Computed values

FeGa (P4/mmm); r²SCAN+DMFT at 600 K with a fixed double counting, paramagnetic, from the conductivity under 0.5 eV; plasma energy of the conductivity under 0.5 eV by DMFT 4.08 eV
Fe14CoGa (Cmmm); r²SCAN+DMFT at 600 K with a fixed double counting, paramagnetic, from the conductivity under 0.5 eV; plasma energy of the conductivity under 0.5 eV by DMFT 5.05 eV
Ti3CN2 (C2/m), double counting: following, bands: r2scan, kelvin: 600, wavelength: 5000; r²SCAN+DMFT at 600 K with no U on the anions, paramagnetic, from the conductivity under 0.5 eV; plasma energy of the conductivity under 0.5 eV by DMFT 5.99 eV
Mn7PtN2 (P4/mmm); r²SCAN+DMFT at 600 K with no U on the anions and a fixed double counting, paramagnetic, from the conductivity under 0.5 eV; plasma energy of the conductivity under 0.5 eV by DMFT 3.43 eV
filled skutterudite NaFe4Sb12; r²SCAN+DMFT at 600 K with no U on the anions and a fixed double counting, paramagnetic, from the conductivity under 0.5 eV; plasma energy of the conductivity under 0.5 eV by DMFT 2.48 eV
anti-CdI2-type Ti2O; r²SCAN+DMFT at 600 K with no U on the anions, paramagnetic, from the conductivity under 0.5 eV; plasma energy of the conductivity under 0.5 eV by DMFT 3.72 eV
MnNi2As (Fm-3m), double counting: fixed, bands: r2scan, kelvin: 600, wavelength: 5000; r²SCAN+DMFT at 600 K with no U on the anions and a fixed double counting, paramagnetic, from the conductivity under 0.5 eV; plasma energy of the conductivity under 0.5 eV by DMFT 3.98 eV
Fe3Al2Ge (P-3m1), double counting: fixed, bands: r2scan, kelvin: 600, wavelength: 5000; r²SCAN+DMFT at 600 K with a fixed double counting, paramagnetic, from the conductivity under 0.5 eV; plasma energy of the conductivity under 0.5 eV by DMFT 4.34 eV
Sm2Mn2Fe15 (R-3m); r²SCAN+DMFT at 600 K with a fixed double counting, paramagnetic, from the conductivity under 0.5 eV; plasma energy of the conductivity under 0.5 eV by DMFT 4.60 eV
FePtO4 (Cmmm); PBEsol+DMFT at 600 K with no U on the anions, paramagnetic, from the conductivity under 0.5 eV; plasma energy of the conductivity under 0.5 eV by DMFT 2.28 eV
MnFe2Ga3 (Cmmm), double counting: fixed, bands: pbesol, kelvin: 600, wavelength: 5000; PBEsol+DMFT at 600 K with a fixed double counting, paramagnetic, from the conductivity under 0.5 eV; plasma energy of the conductivity under 0.5 eV by DMFT 3.74 eV
Ti4AlC3 (P63/mmc); r²SCAN+DMFT at 600 K, paramagnetic, from the conductivity under 0.5 eV; plasma energy of the conductivity under 0.5 eV by DMFT 3.55 eV